Simulation summary

With PBEsol, Reuss's bound at 300 K, we obtain for ZrFe₄Al in F4̄3m, #216 a Reuss bulk modulus at 300 K by PBEsol of 179.4 GPa.

Calculations on Sc₇Ge₂Te₂ in Imm2, #44 with PBEsol, Reuss's bound at 300 K yield a Reuss bulk modulus at 300 K by PBEsol of 75.9 GPa.